{"formula": "Σ19 (331)[1-10] symmetric tilt grain boundary in fcc Au", "xc": "PBEsol + Landauer transport", "remark": "the same calculation in r2SCAN missed its lab check", "specific resistance (resistance × area) [fΩ m²]": 0.336, "average reflection probability R [%]": 22.9, "specific Landauer conductance (per unit area) [×10¹⁵ S/m²]": 0.6832}
{"formula": "Σ33 (714)[11-2] symmetric tilt grain boundary in bcc W", "xc": "PBEsol+SOC + Landauer transport", "remark": "the same calculation in r2SCAN missed its lab check", "specific resistance (resistance × area) [fΩ m²]": 1.52, "average reflection probability R [%]": 54.3, "specific Landauer conductance (per unit area) [×10¹⁵ S/m²]": 0.3583}
{"formula": "the Σ49 (853)[-111] symmetric tilt grain boundary in fcc Cu", "xc": "LAK + Landauer transport", "remark": "the same calculation in r2SCAN missed its lab check", "specific resistance (resistance × area) [fΩ m²]": 0.170, "average reflection probability R [%]": 16.2, "specific Landauer conductance (per unit area) [×10¹⁵ S/m²]": 0.9518}
{"formula": "the hcp Ru(0001) / 1 atomic plane of rock-salt TiN(001) / hcp Ru(0001) junction", "case": "listed from the bottom up, matched at 16:11:16 surface cells, strained by up to 2.1%, each crystal's close-packed rows turned from the last one's by 4° then 4°", "xc": "PBEsol + Landauer transport", "remark": "the same calculation in r2SCAN missed its lab check on sharp joins of pure metals; an idealized interface; a layer is distorted or partly rebuilt; a lower structure may exist", "specific resistance (resistance × area) [fΩ m²]": 1.34, "average reflection probability R [%]": 69.2, "specific Landauer conductance (per unit area) [×10¹⁵ S/m²]": 0.5171}
{"formula": "bcc Mo(110) / about 7 Å of melt-quenched MoO2 / fcc Rh(111) junction", "case": "the lowest in energy of 3 small samples, listed from the bottom up, matched at 14:15 surface cells, strained by up to 1.7%, each crystal's close-packed rows turned from the last one's by 11°", "xc": "LDA + Landauer transport", "remark": "the same calculation in r2SCAN missed its lab check on sharp joins of pure metals; a learned potential made the glass; its magnetic state is unsure", "specific resistance (resistance × area) [fΩ m²]": 5.38, "mean reflection coefficient for electrons arriving from the bottom Mo layer [%]": 86.6, "average reflection probability R for electrons incident from the upper Rh side [%]": 92.3, "specific Landauer conductance (per unit area) [×10¹⁵ S/m²]": 0.1663}
{"formula": "the fcc Cu(111) / C40 TaSi2(0001) junction", "case": "listed from the bottom up, matched at 13:4 surface cells, strained by up to 2.4%, each crystal's close-packed rows turned from the last one's by 14°", "xc": "PBEsol + Landauer transport", "remark": "the same calculation in r2SCAN missed its lab check on sharp joins of pure metals; an idealized interface", "specific resistance (resistance × area) [fΩ m²]": 3.18, "mean reflection coefficient for electrons arriving from the bottom Cu layer [%]": 81.8, "average electron reflection probability on incidence from the upper TaSi₂ [%]": 47.0, "specific Landauer conductance (per unit area) [×10¹⁵ S/m²]": 0.2023}
{"formula": "Σ65 (810)[001] symmetric tilt grain boundary in fcc Al", "xc": "LAK + Landauer transport", "remark": "the same calculation in r2SCAN missed its lab check", "specific resistance (resistance × area) [fΩ m²]": 0.251, "average reflection probability R [%]": 26.4, "specific Landauer conductance (per unit area) [×10¹⁵ S/m²]": 1.051}
{"formula": "(0 1 1̄)/(4̄ 5 1̄) asymmetric tilt grain boundary with a 49.1° misorientation about [111] in fcc Ir", "xc": "LAK + Landauer transport", "remark": "the same calculation in r2SCAN missed its lab check; a form of nearly equal energy has another resistance", "specific resistance (resistance × area) [fΩ m²]": 0.603, "average reflection probability R for electrons incident from the (0 1 1̄) grain [%]": 53.8, "average reflection probability R for electrons incident from the (4̄ 5 1̄) grain [%]": 55.1, "specific Landauer conductance (per unit area) [×10¹⁵ S/m²]": 0.9023}
{"formula": "the fcc Ir(111) / 11 atomic planes of N-terminated rock-salt TiN(111) / fcc Ir(111) junction", "case": "listed from the bottom up, matched at 16:13:16 surface cells, strained by up to 0.5%, each crystal's close-packed rows turned from the last one's by 14° then 14°, the two leads aligned", "xc": "LAK + Landauer transport", "remark": "the same calculation in r2SCAN missed its lab check on sharp joins of pure metals; an idealized interface; a lower structure may exist", "specific resistance (resistance × area) [fΩ m²]": 2.84, "average reflection probability R [%]": 84.0, "specific Landauer conductance (per unit area) [×10¹⁵ S/m²]": 0.2958}
{"formula": "(210) twin interface in C54-phase TiSi₂", "case": "with c the longest axis and a the shortest", "xc": "PBEsol + Landauer transport", "remark": "the same calculation in r2SCAN missed its lab check on pure metals' clean boundaries", "specific resistance (resistance × area) [fΩ m²]": 2.22, "average reflection probability R [%]": 59.6, "specific Landauer conductance (per unit area) [×10¹⁵ S/m²]": 0.2683}
{"formula": "Σ5 (310)[001] symmetric tilt grain boundary in rock-salt TaC", "xc": "PBEsol + Landauer transport", "remark": "the same calculation in r2SCAN missed its lab check on pure metals' clean boundaries", "specific resistance (resistance × area) [fΩ m²]": 3.41, "average reflection probability R [%]": 77.5, "specific Landauer conductance (per unit area) [×10¹⁵ S/m²]": 0.2272}
{"formula": "Σ9 (221)[1-10] symmetric tilt grain boundary in bcc Mo", "xc": "r2SCAN + Landauer transport", "remark": "this method missed its lab check; may not be converged", "specific resistance (resistance × area) [fΩ m²]": 0.892, "average reflection probability R [%]": 51.6, "specific Landauer conductance (per unit area) [×10¹⁵ S/m²]": 0.5790}
{"formula": "(2 1 0) antiphase boundary with Os excess and displacement vector 1/2[1 1̄ 1] in CsCl-structured OsAl", "xc": "PBEsol + Landauer transport", "remark": "the same calculation in r2SCAN missed its lab check on pure metals' clean boundaries", "specific resistance (resistance × area) [fΩ m²]": 1.79, "average reflection probability R [%]": 70.6, "specific Landauer conductance (per unit area) [×10¹⁵ S/m²]": 0.3956}
{"formula": "8 C atoms/nm² at the interface between CsCl-type RhAl(110) and CsCl-type RhAl(110)", "case": "sequence from the lowest layer up, close-packed atomic rows parallel to each other", "xc": "LAK + Landauer transport", "remark": "the same calculation in r2SCAN missed its lab check on sharp joins of pure metals; an idealized interface", "specific resistance (resistance × area) [fΩ m²]": 2.01, "average reflection probability R [%]": 44.7, "specific Landauer conductance (per unit area) [×10¹⁵ S/m²]": 0.2227}
{"formula": "the bcc W(110) / 1 atomic plane of hcp Ti(0001) / bcc W(110) junction", "case": "listed from the bottom up, matched at 15:14:15 surface cells, strained by up to 1.3%, close-packed rows parallel", "xc": "r2SCAN + Landauer transport", "remark": "this method missed its lab check on sharp joins of pure metals; an idealized interface; a layer is distorted or partly rebuilt", "specific resistance (resistance × area) [fΩ m²]": 1.17, "average reflection probability R [%]": 48.6, "specific Landauer conductance (per unit area) [×10¹⁵ S/m²]": 0.4164}
{"formula": "the Σ3 (110) twist grain boundary in fcc Ag", "xc": "r2SCAN + Landauer transport", "remark": "this method missed its lab check; a lower structure may exist", "specific resistance (resistance × area) [fΩ m²]": 0.274, "average reflection probability R [%]": 19.9, "specific Landauer conductance (per unit area) [×10¹⁵ S/m²]": 0.7261}